Q: What does r2SCAN+D3(BJ)-ATM give for Mg2CuAs2O8 in P-1 (remark: doubtful: it includes the strain energy of another functional's geometry)?
A: The E<sub>form</sub> is -1.88 eV/atom.

Task: estimate the rSCAN result for B1 C1 Mo2 Ta1 in Pmc2<sub>1</sub>, orthorhombic (remark: doubtful: it includes the strain energy of another functional's geometry).
Answer: E<sub>form</sub> -0.12 eV/atom

Q: What does DFT (PBEsol) give for ordered MgGeSb<sub>1.5</sub>As<sub>0.5</sub> in C2, monoclinic?
A: The E<sub>form</sub> is -0.07 eV/atom.

Task: estimate the DFT-LDA result for the Ta-Sn compound TaSn in P2<sub>1</sub>3, cubic (remark: doubtful: it includes the strain energy of another functional's geometry).
Answer: E<sub>form</sub> -0.01 eV/atom

Q: What does DFT (PBEsol) give for Y<sub>3</sub>Au<sub>2</sub>Ge<sub>4</sub> (yttrium gold germanide) in C2/m, monoclinic?
A: The E<sub>form</sub> is -0.82 eV/atom.

Q: What does N12 give for Sb2 Se1 Y3 in P-3m1, trigonal (remark: doubtful: it includes the strain energy of another functional's geometry)?
A: The E<sub>form</sub> is -1.24 eV/atom.

Q: What does PET-OMat-S (machine-learned potential) give for Co7Cu3 in Amm2?
A: The E<sub>form</sub> is 0.09 eV/atom.

Task: estimate the DFT (PBEsol) result for the Mg-Sn compound Mg<sub>5</sub>Sn<sub>2</sub> in Ibam, orthorhombic.
Answer: E<sub>form</sub> -0.16 eV/atom

Q: What does PET-OMat-S+D3(BJ) (machine-learned potential) give for Sr2Sc2Ag2TeSe5 in Cm?
A: The E<sub>form</sub> is -1.37 eV/atom.

Task: estimate the LAK result for ordered Li<sub>3</sub>Ba<sub>2</sub>Ta<sub>0.5</sub>Nb<sub>0.5</sub>N<sub>4</sub> in C2, monoclinic (remark: doubtful: it includes the strain energy of another functional's geometry).
Answer: E<sub>form</sub> -1.01 eV/atom

Task: estimate the PET-OMat-S (machine-learned potential) result for Be2HgZnSe4 in Cm.
Answer: E<sub>form</sub> -0.54 eV/atom

Task: estimate the DFT-LDA result for the Cs-K-In compound CsKIn<sub>3</sub> in I4/mmm, tetragonal (remark: doubtful: it includes the strain energy of another functional's geometry).
Answer: E<sub>form</sub> -0.19 eV/atom